compound & symmetry & system & method & remark & result \\
\hline
(110) Li surface & Im-3m & 7.3 Å film & DFT (PBE) & - & mean distance to the closest neighbouring atom 2.891 Å; distance between the top and bottom atomic planes of the slab 4.650 Å; minimum distance between any two atoms 2.891 Å \\
(11-20) LiVOS surface & R3m & 7.4 Å film & DFT (PBEsol) & doubtful: the cells may differ in a second way, such as a distortion that only some of them made, so their differences needn't come from the stated change & mean distance to the closest neighbouring atom 1.961 Å; distance between the top and bottom atomic planes of the slab 7.678 Å; minimum distance between any two atoms 1.787 Å \\
tetragonal SrHfO3 & I4/mcm & (100) surface, 8.7 Å film & DFT (PBE) & - & mean distance to the closest neighbouring atom 2.127 Å; distance between the top and bottom atomic planes of the slab 7.730 Å; minimum distance between any two atoms 1.942 Å \\
ramsdellite MnO2 & Pnma & (100) surface, 18.1 Å film & DFT-LDA & not the ground state & mean distance to the closest neighbouring atom 1.839 Å; distance between the top and bottom atomic planes of the slab 17.53 Å; minimum distance between any two atoms 1.784 Å \\
(11-20) In2GaAl2As5 surface & R3m & 4.1 Å film & DFT (PBEsol) & - & mean distance to the closest neighbouring atom 2.445 Å; distance between the top and bottom atomic planes of the slab 2.836 Å; minimum distance between any two atoms 2.395 Å \\
(100) CaFeCoP2 surface & I-4m2 & 5.7 Å film & DFT (PBE) & doubtful & mean distance to the closest neighbouring atom 2.322 Å; distance between the top and bottom atomic planes of the slab 4.300 Å; minimum distance between any two atoms 2.110 Å \\
(100) Pd4ZnAl surface & Pmn21 & 6.1 Å film & DFT (PBEsol) & - & mean distance to the closest neighbouring atom 2.515 Å; distance between the top and bottom atomic planes of the slab 4.162 Å; minimum distance between any two atoms 2.484 Å \\
RhPt & P4/mmm & (101) surface, 11.3 Å film & DFT (PBE) & - & mean distance to the closest neighbouring atom 2.732 Å; distance between the top and bottom atomic planes of the slab 8.989 Å; minimum distance between any two atoms 2.727 Å \\
MoSSe & P3m1 & sheet, 5 layers & r²SCAN+D3(BJ) & - & mean distance to the closest neighbouring atom 2.445 Å; out-of-plane distance between the outermost atoms 28.60 Å; mean layer spacing 6.346 Å \\
(10-10) TaMoN2 surface & P-3m1 & 7.5 Å film & DFT (PBE) & - & mean distance to the closest neighbouring atom 2.136 Å; distance between the top and bottom atomic planes of the slab 6.281 Å; minimum distance between any two atoms 2.092 Å \\
(101) φ-AgIn2 surface & - & 6.5 Å film & DFT (PBEsol) & - & mean distance to the closest neighbouring atom 2.823 Å; distance between the top and bottom atomic planes of the slab 5.035 Å; minimum distance between any two atoms 2.775 Å \\
CoNiO4 & P2/m & sheet, 3 layers & PBE+D3(BJ) & - & mean distance to the closest neighbouring atom 1.871 Å; out-of-plane distance between the outermost atoms 10.68 Å; mean layer spacing 4.400 Å \\
(11-20) ZrRuN2 surface & R-3m & 4.9 Å film & DFT (PBEsol) & - & mean distance to the closest neighbouring atom 2.117 Å; distance between the top and bottom atomic planes of the slab 3.193 Å; minimum distance between any two atoms 2.084 Å \\
(11-20) SrPtZnGa surface & R3m & 10.9 Å film & DFT (PBEsol) & - & mean distance to the closest neighbouring atom 2.654 Å; distance between the top and bottom atomic planes of the slab 9.165 Å; minimum distance between any two atoms 2.460 Å \\
(11-20) NbCu surface & P63/mmc & 6.0 Å film & DFT (PBEsol) & - & mean distance to the closest neighbouring atom 2.417 Å; distance between the top and bottom atomic planes of the slab 3.984 Å; minimum distance between any two atoms 2.331 Å \\
(11-20) Al2PAs surface & P3m1 & 11.8 Å film & DFT (PBEsol) & - & mean distance to the closest neighbouring atom 2.369 Å; distance between the top and bottom atomic planes of the slab 10.48 Å; minimum distance between any two atoms 2.305 Å \\